Simulation summary

Compound  Space group  Functional  Phonon energy ħω below which 50% of the resistivity ρ(77 K) arises [meV]
Y3RhZn2  #65  r2SCAN  9.9
Ca4PtGa3  #25  r2SCAN  8.7
divanadium hydride  #141  r2SCAN  21
Mg2Tl  #189  PBEsol + spin-orbit coupling  5.6
Hf3Rh2In3  #189  PBEsol + spin-orbit coupling  11
BaAuSn3  #107  r2SCAN  7.8
Pt2Te  #194  PBEsol + spin-orbit coupling  9.5
padmaite (BiPdSe)  -  PBEsol + spin-orbit coupling  8.7
Hf2Zr2C3  #12  PBEsol + spin-orbit coupling  19
Au5Sn  R32  PBEsol + spin-orbit coupling  5.9
Li2IrIn  #216  r2SCAN  7.0
Nb3SiC  #63  r2SCAN  20
Ti2ZnGa3  Cmmm  r2SCAN  19
Nb3Au2  I4/mmm  r2SCAN  14
Ir4Si5  P21/m  r2SCAN  10
ordered Ta2W0.5Mo0.5  #123  PBEsol + spin-orbit coupling  16